Simulation summary

Within r2SCAN+rVV10, Lu2PoS2 (Immm, No. 71) is found to have a sulfur 3p band centre (filled states only, valence band top at zero) of -3.16 eV.
Cs2LiLuCl6 (Fm-3m) was studied in r2SCAN+rVV10, where its chlorine 3p band centre (filled states only, valence band top at zero) equals -1.14 eV.
Within r2SCAN+rVV10, CdCsScSe3 (P21/m, No. 11) is found to have a selenium 4p band centre (filled states only, valence band top at zero) of -1.84 eV.
Y7Cu3Te12 (P1) was studied in r2SCAN+rVV10, where its tellurium 5p band centre (filled states only, valence band top at zero) equals -2.57 eV.
Within r2SCAN+rVV10, Ag2GeRaSe4 (I222, No. 23) is found to have a selenium 4p band centre (filled states only, valence band top at zero) of -3.35 eV.
CdCeRbTe3 (Cmcm, No. 63) was studied in r2SCAN+rVV10, where its cadmium 4d band centre (filled states only, valence band top at zero) equals -9.00 eV, its tellurium 5s occupation number per atom equals 1.8, its tellurium 5s band centre (filled states only, valence band top at zero) equals -10.77 eV, its tellurium 5p occupation number per atom equals 4.8 and its tellurium 5p band centre (filled states only, valence band top at zero) equals -2.16 eV.
ordered SnSe0.5S1.5 (Pmn21, No. 31) was studied in r2SCAN+rVV10, where its sulfur 3p band centre (filled states only, valence band top at zero) equals -2.17 eV.
AuBaLaS2Te (Cmcm, No. 63) was studied in r2SCAN+rVV10, where its gold 5d band centre (filled states only, valence band top at zero) equals -4.07 eV, its tellurium 5s occupation number per atom equals 1.8, its tellurium 5s band centre (filled states only, valence band top at zero) equals -10.96 eV, its tellurium 5p occupation number per atom equals 4.8, its tellurium 5p band centre (filled states only, valence band top at zero) equals -2.42 eV and its sulfur 3p occupation number per atom equals 4.9.
Within r2SCAN+rVV10, Bi8K2S13 (C2/m, No. 12) is found to have a sulfur 3p band centre (filled states only, valence band top at zero) of -2.01 eV.
Within r2SCAN+rVV10, ordered Rb0.5Na0.5InI4 (P-3, No. 147) is found to have an iodine 5p band centre (filled states only, valence band top at zero) of -1.16 eV.
Ba2CdNpS5 (Cmc21, No. 36) was studied in r2SCAN+rVV10, where its neptunium 5f band centre (filled states only, valence band top at zero) equals -0.78 eV, its sulfur 3p occupation number per atom equals 5.0 and its sulfur 3p band centre (filled states only, valence band top at zero) equals -1.84 eV.
Within r2SCAN+rVV10, AgAsS2 (P21/c, No. 14) is found to have a sulfur 3p band centre (filled states only, valence band top at zero) of -3.20 eV.